Relaxed structures from a DFT study of C on As's site in Ga7AlAs8 (F-43m)

They can include metastable forms and reference structures, such as a clean host or a free molecule. Learned potentials proposed many of the starting structures, and made any amorphous part.

A periodic cell (Al4As31CGa28, charge -1), relaxed in r2SCAN:
64
Lattice="0 11.3396 0 -11.3396 0 0 0 0 11.3396" pbc="T T T"
Ga -11.336 0.004 0.01
Al -5.686 0.023 0.044
Ga -8.502 2.838 0.029
Ga -2.861 2.843 0.032
Al -11.316 5.653 0.044
Ga -5.674 5.666 0.041
Ga -8.496 8.479 0.032
Ga -2.836 8.504 0.008
As -1.413 1.428 1.432
As -1.419 7.081 1.433
As -9.912 9.926 1.432
As -4.259 9.921 1.433
As -7.058 1.492 1.491
As -4.313 4.225 1.494
As -9.848 4.281 1.491
As -7.115 7.027 1.494
Ga -8.499 0.032 2.842
Ga -2.864 0.033 2.847
Ga -11.308 2.84 2.842
Ga -11.306 8.476 2.847
Ga -2.864 5.678 2.852
Ga -5.662 8.476 2.852
Ga -5.898 3.071 3.081
Ga -8.269 5.442 3.081
As -4.317 1.483 4.245
As -9.857 7.023 4.245
As -9.855 1.484 4.287
C -7.066 4.274 4.261
As -1.416 4.254 4.257
As -4.331 7.009 4.312
As -7.086 9.924 4.257
As -1.419 9.921 4.254
Ga -8.265 3.074 5.436
Al -5.917 5.422 5.458
Al -11.313 0.027 5.662
Ga -5.668 0.018 5.677
Ga -2.854 2.839 5.677
Ga -11.322 5.671 5.677
Ga -8.501 8.486 5.677
Ga -2.863 8.477 5.665
As -7.096 1.49 7.027
As -9.849 4.243 7.026
As -4.316 4.276 7.029
As -7.063 7.024 7.028
As -1.411 1.425 7.086
As -1.417 7.086 7.09
As -9.915 9.928 7.086
As -4.253 9.923 7.091
Ga -8.488 0.036 8.476
Ga -2.833 0.01 8.511
Ga -5.659 2.838 8.496
Ga -11.304 2.851 8.476
Ga -8.502 5.68 8.496
Ga -2.865 5.666 8.482
Ga -11.33 8.507 8.511
Ga -5.674 8.475 8.482
As -9.917 1.423 9.929
As -4.264 1.414 9.941
As -7.085 4.254 9.929
As -1.417 4.254 9.925
As -9.926 7.076 9.941
As -4.264 7.075 9.936
As -7.086 9.923 9.924
As -1.416 9.924 9.928

A periodic cell (Al4As31CGa28, charge +1), relaxed in r2SCAN with forces of up to 0.16 eV/Å left:
64
Lattice="0 11.3396 0 -11.3396 0 0 0 0 11.3396" pbc="T T T"
Ga -0.001 0 0.004
Ga -2.832 8.508 0.027
Al -5.69 0.027 0.115
Ga -8.5 2.839 0.073
Al -11.312 5.65 0.116
As -4.215 4.196 1.265
As -7.144 7.125 1.265
As -1.397 1.425 1.419
As -9.915 9.943 1.419
As -1.442 7.084 1.473
As -4.256 9.898 1.473
As -7.028 1.556 1.552
As -9.783 4.311 1.552
Ga -8.45 0.014 2.826
Ga -2.882 0.07 2.837
Ga -11.326 2.89 2.826
Ga -2.899 5.578 2.756
Ga -5.761 8.441 2.756
Ga -11.269 8.457 2.837
Ga -5.702 3.253 2.963
Ga -8.087 5.637 2.963
C -6.413 4.927 3.893
As -4.875 6.465 3.948
As -9.941 1.399 4.234
As -4.304 1.544 4.226
As -1.45 4.252 4.249
As -9.796 7.035 4.226
As -7.087 9.89 4.249
As -1.394 9.945 4.208
Ga -5.665 0.028 5.571
Ga -11.312 5.675 5.571
Ga -2.845 2.834 5.697
Ga -8.505 8.495 5.696
Al -0.005 11.334 5.705
Al -5.948 5.391 5.783
Ga -8.753 2.587 5.946
Ga -2.609 8.731 5.889
As -7.039 1.389 7.109
As -1.422 1.417 7.104
As -4.28 4.214 7.136
As -9.951 4.301 7.109
As -1.402 7.03 7.067
As -7.126 7.06 7.135
As -9.922 9.918 7.104
As -4.31 9.938 7.067
Ga -0.003 2.824 8.538
Ga -2.852 5.663 8.523
Ga -5.676 8.488 8.523
Ga -0.013 8.502 8.511
Ga -8.516 11.336 8.538
Ga -2.837 11.327 8.511
Ga -5.659 2.818 8.576
Ga -8.522 5.681 8.576
As -4.272 1.344 9.944
As -7.105 4.234 9.943
As -1.382 4.264 9.945
As -9.996 7.067 9.944
As -4.235 7.105 9.918
As -1.427 9.913 9.931
As -7.077 9.957 9.945
As -9.908 1.433 9.958
Ga -2.799 2.768 11.269
Ga -5.662 5.678 11.297
Ga -8.572 8.541 11.269

A periodic cell (Al4As31CGa28, charge -1), relaxed in r2SCAN:
64
Lattice="0 11.3396 0 -11.3396 0 0 0 0 11.3396" pbc="T T T"
Al -0.005 5.682 0.003
Al -5.66 11.335 0.002
As -1.429 7.159 1.346
As -4.181 9.912 1.344
As -7.088 1.415 1.412
As -1.401 1.356 1.351
As -9.926 4.252 1.412
As -4.245 4.258 1.411
As -7.083 7.096 1.41
As -9.984 9.941 1.352
Ga -2.834 0.004 2.815
Ga -5.667 2.838 2.83
Ga -0.003 2.803 2.805
Ga -8.504 5.674 2.83
Ga -2.818 5.71 2.801
Ga -11.337 8.506 2.815
Ga -5.631 8.522 2.799
Ga -8.537 11.337 2.806
As -1.42 4.25 4.249
As -7.089 9.921 4.25
As -1.418 9.923 4.249
As -9.94 1.401 4.263
As -4.253 1.411 4.255
As -7.088 4.254 4.25
As -9.93 7.088 4.256
As -4.255 7.087 4.253
Ga -8.508 2.832 5.666
Ga -2.828 2.806 5.698
Al -5.673 5.668 5.672
Ga -0.012 5.696 5.7
Ga -8.536 8.514 5.698
Ga -2.837 8.504 5.683
Ga -5.645 11.331 5.7
Al -0.011 11.33 5.7
As -7.092 1.411 7.097
As -9.93 4.25 7.096
As -4.248 4.253 7.091
As -7.089 7.092 7.09
As -1.401 7.153 7.15
As -4.189 9.939 7.148
As -1.448 1.351 7.153
As -9.991 9.892 7.153
Ga -5.634 2.801 8.514
Ga -0.003 2.806 8.505
Ga -8.539 5.706 8.514
Ga -2.833 5.688 8.503
Ga -5.654 8.507 8.501
Ga -8.535 11.337 8.506
Ga -0.235 8.732 8.739
Ga -2.611 11.108 8.737
As -4.195 1.343 9.912
As -7.09 4.251 9.918
As -1.417 4.25 9.92
As -9.998 7.146 9.911
As -4.189 7.153 9.934
As -7.091 9.923 9.92
C -1.411 9.935 9.917
As -9.993 1.348 9.955
Ga -2.6 8.742 11.099
Ga -0.234 11.107 11.117
Ga -8.534 2.806 11.33
Ga -2.838 2.815 11.334
Ga -5.641 5.7 11.322
Ga -8.527 8.503 11.334

A periodic cell (Al4As31CGa28, charge +1), relaxed in r2SCAN with forces of up to 0.20 eV/Å left:
64
Lattice="0 11.3396 0 -11.3396 0 0 0 0 11.3396" pbc="T T T"
Al -5.725 0.008 0.028
Al -0.09 5.683 0.002
Ga -8.426 8.475 0
As -1.722 0.839 0.851
As -7.102 1.446 1.439
As -4.201 4.236 1.415
As -9.936 4.271 1.358
As -7.059 7.024 1.406
As -1.438 7.202 1.359
As -9.854 9.864 1.404
As -4.412 9.877 1.468
Ga -5.65 2.845 2.832
Ga -8.497 5.66 2.826
Ga -2.832 5.741 2.792
Ga -11.326 8.5 2.822
Ga -8.472 11.331 2.831
Ga -2.925 11.251 2.79
Ga -5.728 8.443 2.878
Ga -11.155 2.994 2.984
As -4.21 1.421 4.233
As -7.081 4.25 4.238
As -1.463 4.242 4.249
As -9.903 7.092 4.242
As -1.424 9.92 4.221
As -9.956 1.349 4.261
As -4.254 7.091 4.28
As -7.045 9.937 4.298
Ga -8.501 2.827 5.629
Ga -11.283 5.632 5.637
Ga -2.835 2.785 5.741
Al -5.671 5.667 5.67
Ga -8.464 8.499 5.662
Ga -2.834 8.547 5.677
Ga -5.544 11.327 5.724
Al -0.093 11.334 5.695
As -7.073 1.41 7.021
As -1.434 7.036 7.043
As -9.9 4.229 7.085
As -4.245 4.281 7.092
As -7.058 7.1 7.1
As -9.895 9.973 7.054
As -1.452 1.354 7.205
As -4.097 9.967 7.238
Ga -11.051 8.233 8.222
Ga -5.735 2.885 8.437
Ga -8.435 0.012 8.491
Ga -11.333 2.824 8.495
Ga -8.481 5.669 8.49
Ga -5.607 8.513 8.502
Ga -2.832 5.679 8.557
Ga -2.702 11.334 8.94
As -9.878 1.405 9.883
As -4.426 1.458 9.883
As -1.429 4.219 9.925
As -7.058 4.303 9.93
As -7.069 9.907 9.907
As -9.916 7.057 9.968
As -4.102 7.244 9.96
C -1.771 10.639 10.647
Ga -11.176 11.05 11.069
Ga -2.924 2.776 11.25
Ga -8.482 2.834 11.324
Ga -5.542 5.723 11.319
Ga -2.7 8.925 11.335

A periodic cell (Al8As63CGa56, charge -1), relaxed in r2SCAN:
128
Lattice="-11.3396 0 11.3396 0 11.3396 11.3396 -11.3396 11.3396 0" pbc="T T T"
Ga -11.337 11.341 0.004
As -1.414 1.42 1.424
As -4.252 4.253 1.419
As -7.086 7.089 1.418
As -9.918 9.926 1.425
Ga -5.671 2.834 2.836
Ga -8.506 5.669 2.835
Ga -2.827 5.663 2.845
Ga -11.345 8.509 2.838
Ga -5.676 8.512 2.845
Ga -14.171 11.335 2.84
As -4.252 1.419 4.258
As -7.085 4.256 4.256
As -1.393 4.254 4.253
As -9.922 7.089 4.255
As -4.254 7.086 4.254
As -12.758 9.923 4.269
As -7.088 9.945 4.253
As -9.858 12.823 4.282
Ga -8.504 2.834 5.67
Ga -2.826 2.845 5.665
Al -5.667 5.671 5.674
Ga -8.495 8.512 5.665
Al -11.307 11.371 5.661
As -7.106 12.819 7.026
As -9.858 15.572 7.028
As -7.084 1.418 7.09
As -9.921 4.254 7.09
As -4.252 4.252 7.089
As -12.757 7.083 7.083
As -7.086 7.087 7.088
As -1.417 7.086 7.087
As -15.596 9.921 7.083
As -9.919 9.927 7.082
As -4.253 9.925 7.089
As -12.753 12.758 7.081
Ga -11.345 2.837 8.511
Ga -5.675 2.844 8.515
Ga -8.495 5.665 8.514
Ga -11.334 8.503 8.505
Ga -5.672 8.509 8.511
Ga -19.842 11.335 8.51
Ga -14.175 11.343 8.506
Ga -8.496 11.369 8.475
Ga -11.311 14.182 8.475
Ga -14.17 17.007 8.511
Ga -11.337 19.844 8.506
As -9.92 1.42 9.926
As -12.758 4.269 9.923
As -7.089 4.252 9.947
As -15.598 7.082 9.922
As -9.921 7.08 9.93
As -4.252 7.087 9.926
As -18.412 9.922 9.923
As -12.757 9.921 9.925
As -7.096 9.925 9.927
As -1.415 9.926 9.923
As -15.599 12.758 9.93
As -9.918 12.762 9.922
As -4.256 12.761 9.925
As -12.756 15.583 9.926
As -7.088 15.592 9.901
As -9.922 18.424 9.925
Ga -14.168 2.836 11.336
Ga -19.843 8.51 11.336
Ga -14.176 8.502 11.345
Ga -2.834 8.508 11.343
Ga -11.337 11.34 11.343
Al -5.668 11.338 11.338
Ga -8.497 14.184 11.336
Al -11.344 17.011 11.338
Ga -5.679 17 11.335
Al -11.305 5.657 11.375
Ga -8.494 8.471 11.371
Al -17.02 11.371 11.374
Ga -19.851 14.167 11.375
Ga -14.208 14.184 11.372
Ga -17.001 17.018 11.368
As -9.854 4.279 12.826
As -7.104 7.024 12.822
As -12.751 7.079 12.76
As -15.598 9.926 12.762
As -9.915 9.919 12.763
As -4.255 9.923 12.761
As -18.399 12.823 12.823
As -12.76 12.762 12.762
As -7.086 12.756 12.755
As -15.655 15.576 12.823
As -9.925 15.594 12.756
As -12.758 18.425 12.759
Ga -11.309 8.472 14.184
Ga -8.496 11.336 14.184
Ga -19.849 11.376 14.17
Ga -14.207 11.371 14.185
Ga -22.644 14.169 14.17
Ga -11.344 14.183 14.183
Ga -14.202 17.02 14.171
Ga -16.999 19.816 14.17
Ga -17.242 14.412 14.414
Ga -19.604 16.775 14.416
As -9.86 7.024 15.575
As -12.756 9.924 15.584
As -7.09 9.9 15.594
As -15.656 12.82 15.577
As -9.925 12.757 15.594
C -18.408 15.608 15.612
As -12.778 15.591 15.595
As -15.661 18.358 15.617
Ga -19.608 14.41 16.779
Al -17.242 16.776 16.778
Ga -14.171 8.509 17.008
Al -11.343 11.338 17.01
Ga -5.679 11.332 17.002
Ga -17.002 11.366 17.019
Ga -14.204 14.168 17.021
Ga -22.65 17.017 17.021
Ga -11.345 17.001 17.002
Ga -19.853 19.814 17.021
Ga -14.209 19.809 17.001
As -9.921 9.923 18.426
As -12.756 12.759 18.425
As -15.66 15.615 18.361
As -18.403 18.359 18.359
Ga -14.175 11.345 19.847
Ga -17.001 14.168 19.816
Ga -19.851 17.02 19.817
Ga -14.209 17.001 19.81
Ga -17.018 19.81 19.81

A periodic cell (Al4As31CGa28, charge -1), relaxed in HSE06:
64
Lattice="0 11.3396 0 -11.3396 0 0 0 0 11.3396" pbc="T T T"
Ga -11.335 0.005 0.006
Al -5.686 0.026 0.045
Ga -8.501 2.839 0.029
Ga -2.864 2.845 0.034
Al -11.313 5.654 0.045
Ga -5.671 5.668 0.031
Ga -8.495 8.475 0.034
Ga -2.835 8.505 0.009
As -1.415 1.425 1.429
As -1.416 7.08 1.431
As -9.915 9.925 1.429
As -4.26 9.924 1.431
As -7.065 1.487 1.491
As -4.315 4.234 1.49
As -9.853 4.274 1.491
As -7.106 7.025 1.49
Ga -8.502 0.026 2.843
Ga -2.864 0.033 2.849
Ga -11.314 2.838 2.843
Ga -2.857 5.672 2.848
Ga -11.307 8.476 2.849
Ga -5.668 8.482 2.848
Ga -5.9 3.074 3.082
Ga -8.266 5.439 3.082
As -4.315 1.483 4.247
As -9.857 7.025 4.248
As -9.857 1.482 4.281
C -7.066 4.274 4.268
As -1.414 4.255 4.261
As -4.324 7.015 4.289
As -7.085 9.926 4.261
As -1.418 9.922 4.26
Ga -8.265 3.075 5.441
Al -5.91 5.43 5.451
Al -11.311 0.029 5.663
Ga -5.666 0.019 5.679
Ga -2.852 2.838 5.677
Ga -11.321 5.674 5.679
Ga -8.502 8.488 5.677
Ga -2.866 8.473 5.666
As -7.093 1.486 7.031
As -9.854 4.247 7.032
As -4.319 4.269 7.027
As -7.07 7.021 7.027
As -1.411 1.424 7.086
As -1.417 7.086 7.093
As -9.916 9.929 7.085
As -4.254 9.922 7.092
Ga -8.488 0.034 8.479
Ga -2.832 0.008 8.511
Ga -5.661 2.836 8.499
Ga -11.306 2.851 8.479
Ga -8.504 5.679 8.499
Ga -2.867 5.663 8.479
Ga -11.331 8.508 8.511
Ga -5.677 8.473 8.479
As -9.913 1.426 9.928
As -4.262 1.413 9.941
As -7.086 4.254 9.929
As -1.417 4.257 9.929
As -9.927 7.078 9.941
As -4.259 7.081 9.931
As -7.083 9.922 9.929
As -1.416 9.924 9.93

A periodic cell (Al4As31CGa28, net moment 1 μB), relaxed in HSE06 with forces of up to 0.11 eV/Å left:
64
Lattice="0 11.3396 0 -11.3396 0 0 0 0 11.3396" pbc="T T T"
Ga -11.333 0.007 0.012
Al -5.684 0.027 0.045
Ga -8.499 2.841 0.033
Ga -2.857 2.846 0.032
Al -11.313 5.656 0.046
Ga -5.665 5.674 0.043
Ga -8.493 8.483 0.032
Ga -2.832 8.508 0.01
As -1.417 1.424 1.431
As -1.422 7.078 1.431
As -9.916 9.922 1.432
As -4.261 9.918 1.43
As -7.06 1.489 1.49
As -4.321 4.214 1.492
As -9.85 4.28 1.49
As -7.126 7.019 1.492
Ga -8.493 0.035 2.845
Ga -11.304 2.847 2.844
Ga -2.859 5.681 2.848
Ga -5.659 8.481 2.848
Ga -2.862 0.036 2.853
Ga -11.304 8.479 2.853
Ga -5.899 3.072 3.087
Ga -8.268 5.44 3.086
As -4.321 1.481 4.243
As -9.859 7.018 4.243
As -9.859 1.48 4.284
As -1.422 4.25 4.253
C -7.066 4.274 4.269
As -4.334 7.006 4.296
As -7.09 9.917 4.253
As -1.419 9.921 4.255
Ga -8.262 3.078 5.443
Al -5.912 5.428 5.454
Al -11.308 0.031 5.667
Ga -5.663 0.022 5.68
Ga -2.85 2.843 5.682
Ga -11.318 5.677 5.68
Ga -8.497 8.489 5.682
Ga -2.861 8.479 5.661
As -7.103 1.484 7.026
As -9.855 4.237 7.026
As -4.317 4.276 7.026
As -7.064 7.022 7.026
As -1.415 1.424 7.087
As -1.422 7.083 7.087
As -9.916 9.925 7.087
As -4.257 9.918 7.087
Ga -8.484 0.037 8.483
Ga -2.829 0.013 8.511
Ga -5.651 2.843 8.497
Ga -11.302 2.856 8.483
Ga -8.497 5.689 8.496
Ga -2.861 5.665 8.484
Ga -11.327 8.511 8.511
Ga -5.675 8.479 8.484
As -9.92 1.42 9.928
As -4.266 1.409 9.935
As -7.09 4.25 9.925
As -1.419 4.253 9.925
As -9.931 7.074 9.935
As -4.266 7.073 9.931
As -7.087 9.921 9.925
As -1.419 9.921 9.926

A periodic cell (Al4As31CGa28, charge +1), relaxed in HSE06:
64
Lattice="0 11.3396 0 -11.3396 0 0 0 0 11.3396" pbc="T T T"
Ga 0 0 0.006
Ga -2.823 8.516 0.032
Al -5.692 0.035 0.123
Ga -8.507 2.834 0.077
Al -11.305 5.648 0.122
As -4.213 4.193 1.26
As -7.147 7.127 1.26
As -1.389 1.431 1.423
As -9.909 9.95 1.423
As -1.437 7.085 1.473
As -4.254 9.902 1.473
As -7.026 1.565 1.556
As -9.775 4.314 1.556
Ga -2.895 5.573 2.749
Ga -5.767 8.445 2.749
Ga -8.444 0.018 2.826
Ga -2.883 0.079 2.833
Ga -11.322 2.895 2.826
Ga -11.261 8.457 2.834
Ga -5.699 3.256 2.962
Ga -8.083 5.64 2.962
C -6.417 4.922 3.894
As -4.881 6.459 3.927
As -9.95 1.389 4.229
As -4.306 1.549 4.217
As -9.791 7.033 4.216
As -1.393 9.947 4.191
As -1.452 4.249 4.251
As -7.091 9.888 4.251
Ga -5.66 0.029 5.565
Ga -11.311 5.68 5.565
Ga -2.841 2.82 5.697
Ga -8.519 8.498 5.697
Al -0.012 11.328 5.702
Al -5.946 5.393 5.777
Ga -2.581 8.759 5.916
Ga -8.772 2.567 5.955
As -7.036 1.384 7.109
As -1.414 1.413 7.112
As -4.279 4.209 7.123
As -9.956 4.303 7.109
As -1.407 7.016 7.075
As -7.131 7.061 7.123
As -9.927 9.926 7.112
As -4.324 9.933 7.075
Ga -0.005 2.827 8.545
Ga -2.861 5.651 8.53
Ga -5.689 8.479 8.53
Ga -0.017 8.499 8.508
Ga -8.513 11.335 8.545
Ga -2.84 11.323 8.508
Ga -5.661 2.821 8.573
Ga -8.518 5.678 8.573
As -4.278 1.341 9.938
As -9.998 7.062 9.939
As -4.225 7.115 9.924
As -1.423 9.917 9.926
As -9.91 1.43 9.956
As -7.108 4.231 9.951
As -1.379 4.269 9.956
As -7.07 9.962 9.956
Ga -2.799 2.763 11.266
Ga -5.657 5.683 11.295
Ga -8.577 8.542 11.266

A periodic cell (Al4As31CGa28, charge -1), relaxed in DD-RSH-CAM with forces of up to 0.12 eV/Å left:
64
Lattice="0 11.3396 0 -11.3396 0 0 0 0 11.3396" pbc="T T T"
Ga -11.336 0.004 0.01
Al -5.686 0.024 0.043
Ga -8.501 2.838 0.03
Ga -2.862 2.843 0.032
Al -11.316 5.654 0.044
Ga -5.673 5.666 0.041
Ga -8.497 8.478 0.032
Ga -2.836 8.504 0.009
As -1.413 1.428 1.432
As -1.414 7.075 1.428
As -9.912 9.927 1.432
As -4.265 9.926 1.428
As -7.054 1.485 1.486
As -4.313 4.225 1.494
As -9.854 4.286 1.486
As -7.114 7.027 1.494
Ga -8.5 0.031 2.843
Ga -2.864 0.032 2.847
Ga -11.309 2.84 2.842
Ga -11.307 8.476 2.847
Ga -2.865 5.677 2.853
Ga -5.663 8.475 2.853
Ga -5.899 3.071 3.081
Ga -8.269 5.441 3.081
As -4.315 1.484 4.244
As -9.856 7.024 4.244
As -9.859 1.481 4.29
C -7.062 4.278 4.267
As -1.416 4.254 4.257
As -4.334 7.005 4.315
As -7.085 9.924 4.257
As -1.414 9.926 4.261
Ga -8.266 3.073 5.437
Al -5.917 5.423 5.458
Al -11.312 0.027 5.662
Ga -5.668 0.019 5.676
Ga -2.853 2.839 5.678
Ga -11.321 5.672 5.676
Ga -8.5 8.486 5.678
Ga -2.864 8.476 5.666
As -7.096 1.491 7.026
As -9.849 4.244 7.026
As -4.323 4.281 7.024
As -7.059 7.017 7.024
As -1.407 1.418 7.082
As -1.416 7.086 7.09
As -9.921 9.932 7.082
As -4.253 9.924 7.09
Ga -8.488 0.035 8.476
Ga -2.834 0.009 8.512
Ga -5.66 2.837 8.497
Ga -11.305 2.851 8.476
Ga -8.503 5.679 8.497
Ga -2.864 5.665 8.481
Ga -11.33 8.506 8.512
Ga -5.675 8.475 8.482
As -9.916 1.424 9.928
As -4.268 1.411 9.944
As -7.085 4.255 9.929
As -1.412 4.258 9.931
As -9.929 7.072 9.944
As -4.263 7.077 9.934
As -7.082 9.927 9.93
As -1.415 9.924 9.928

A periodic cell (Al4As31CGa28, net moment 1 μB), relaxed in DD-RSH-CAM with forces of up to 0.15 eV/Å left:
64
Lattice="0 11.3396 0 -11.3396 0 0 0 0 11.3396" pbc="T T T"
Ga -11.333 0.007 0.012
Al -5.684 0.027 0.045
Ga -8.498 2.841 0.034
Ga -2.857 2.846 0.032
Al -11.312 5.656 0.045
Ga -5.665 5.675 0.043
Ga -8.494 8.482 0.032
Ga -2.832 8.508 0.011
As -1.417 1.424 1.431
As -1.418 7.072 1.426
As -9.916 9.923 1.431
As -4.268 9.922 1.426
As -7.055 1.483 1.485
As -4.321 4.214 1.491
As -9.856 4.285 1.485
As -7.125 7.019 1.491
Ga -8.493 0.035 2.845
Ga -11.305 2.846 2.845
Ga -2.86 5.68 2.849
Ga -5.66 8.479 2.849
Ga -2.861 0.035 2.853
Ga -11.305 8.479 2.853
Ga -5.9 3.072 3.086
Ga -8.268 5.44 3.086
As -4.32 1.482 4.242
As -9.858 7.02 4.242
As -9.862 1.477 4.287
C -7.062 4.278 4.275
As -1.422 4.25 4.253
As -4.337 7.002 4.3
As -7.089 9.918 4.253
As -1.415 9.925 4.262
Ga -8.263 3.077 5.444
Al -5.912 5.428 5.454
Al -11.307 0.032 5.667
Ga -5.662 0.022 5.68
Ga -2.85 2.843 5.683
Ga -11.318 5.677 5.68
Ga -8.497 8.49 5.683
Ga -2.862 8.478 5.662
As -7.102 1.485 7.025
As -9.855 4.237 7.025
As -4.324 4.281 7.021
As -7.059 7.016 7.021
As -1.41 1.417 7.082
As -1.421 7.083 7.086
As -9.922 9.929 7.082
As -4.257 9.918 7.086
Ga -8.484 0.037 8.483
Ga -2.829 0.012 8.512
Ga -5.652 2.843 8.497
Ga -11.303 2.856 8.483
Ga -8.497 5.688 8.497
Ga -2.86 5.664 8.484
Ga -11.328 8.51 8.512
Ga -5.676 8.479 8.484
As -9.919 1.421 9.927
As -4.27 1.405 9.938
As -7.09 4.25 9.925
As -1.414 4.257 9.931
As -9.934 7.07 9.938
As -4.265 7.074 9.93
As -7.083 9.925 9.931
As -1.419 9.921 9.926

A periodic cell (Al4As31CGa28, charge +1), relaxed in DD-RSH-CAM:
64
Lattice="0 11.3396 0 -11.3396 0 0 0 0 11.3396" pbc="T T T"
Ga 0 -0.001 0.005
Ga -2.821 8.518 0.033
Al -5.693 0.034 0.129
Ga -8.508 2.832 0.079
Al -11.306 5.646 0.128
As -4.214 4.191 1.263
As -7.149 7.126 1.263
As -1.387 1.431 1.425
As -9.909 9.952 1.426
As -1.435 7.085 1.474
As -4.254 9.904 1.473
As -7.019 1.568 1.559
As -9.772 4.321 1.559
Ga -8.441 0.018 2.826
Ga -2.884 0.081 2.835
Ga -11.322 2.898 2.826
Ga -2.897 5.578 2.756
Ga -5.761 8.443 2.756
Ga -11.259 8.456 2.836
Ga -5.701 3.258 2.971
Ga -8.082 5.638 2.971
C -6.416 4.924 3.912
As -4.885 6.455 3.944
As -9.951 1.389 4.228
As -4.309 1.552 4.213
As -9.788 7.031 4.213
As -1.395 9.945 4.189
As -1.454 4.25 4.252
As -7.09 9.885 4.252
Ga -5.659 0.03 5.561
Ga -11.31 5.681 5.561
Ga -2.841 2.819 5.696
Ga -8.521 8.498 5.696
Al -0.014 11.326 5.697
Al -5.952 5.387 5.79
Ga -8.752 2.587 5.933
Ga -2.606 8.734 5.886
As -7.032 1.39 7.101
As -1.409 1.41 7.11
As -4.277 4.21 7.123
As -9.949 4.308 7.101
As -1.414 7.013 7.065
As -7.13 7.062 7.123
As -9.93 9.93 7.11
As -4.328 9.926 7.065
Ga -8.509 -0.001 8.541
Ga -0.001 2.831 8.541
Ga -2.86 5.652 8.531
Ga -5.688 8.48 8.531
Ga -0.022 8.495 8.502
Ga -2.844 11.318 8.502
Ga -5.661 2.821 8.575
Ga -8.519 5.678 8.575
As -4.282 1.333 9.941
As -10.007 7.058 9.942
As -4.224 7.116 9.926
As -1.423 9.917 9.924
As -9.909 1.431 9.954
As -7.11 4.23 9.954
As -1.373 4.274 9.959
As -7.065 9.967 9.959
Ga -2.797 2.76 11.265
Ga -5.657 5.683 11.297
Ga -8.58 8.543 11.264
